Compound & Symmetry & Method & Electronic density of states near the Fermi level (within about 0.2 eV) [states/eV per atom] \\
\hline
Zr5C2N3 & C2/m, No. 12 & GGA-PBEsol & 0.275 \\